Mg3ZnS4 (P-43m) was studied in HLE16, where its mean electron effective mass equals 0.35 m_e.
Within PBEsol, PbZrO3 (Amm2) is found to have a mean electron effective mass of 0.34 m_e.
Within r2SCAN+rVV10, YGaI2Cl2 (P-1) (+1% (001) biaxial strain) (remark: doubtful) is found to have a mean electron effective mass of 1.34 m_e.
Mg2HgZnS4 (I-42m) (under +0.75% shear between [100] and [001]) was studied in r2SCAN, where its mean electron effective mass equals 0.22 m_e.
ScNbO4 (I41/amd) was studied in HLE17, where its mean electron effective mass equals 1.12 m_e.
Within SG4, C22H12Se4 (P-1) is found to have a mean electron effective mass of 2.02 m_e.
Sn3O4 (P21/c) (-0.75% uniaxial deformation along [001]) was studied in rev-vdW-DF2, where its mean electron effective mass equals 0.58 m_e.
Within SOGGA, C16H12N8Se2 (P-1) (at 1.5 gigapascals) (remark: doubtful) is found to have a mean electron effective mass of 5.74 m_e.
Within LDA, Pb2Hg2SSe3 (Cm) (remark: doubtful: the gap is so narrow that the bands may be inverted) is found to have a mean electron effective mass of 0.18 m_e.
CsMg4PAs2 (P4/mmm) was studied in AM05 (remark: doubtful), where its mean electron effective mass equals 0.34 m_e.
Within r2SCAN, NaAu3HfTe4 (P-43m) (biaxially strained by +3.6% in the (001) plane, cell otherwise fixed) is found to have a mean electron effective mass of 0.13 m_e.
Mg2PbBe2Te5 (R3m) was studied in PBEsol, where its mean electron effective mass equals 0.76 m_e.